Simulation summary

- Ni3Cu3Sn2 [R3m], under 1.5 GPa pressure: LDA (VWN) DOS near E_F (about ±0.2 eV) 0.448 states/eV per atom
- AlGaO3 [R3c], +1% biaxial strain in the (11-20) plane: PBE+D3 atomic volume 9.4 Å³/atom
- VReIrPt [Pmm2], -3% (001) biaxial strain: GGA-PBE computed band gap E_g 0.00 eV
- NaLiNb2O6 [R3]: GLLB-SC computed band gap E_g 5.55 eV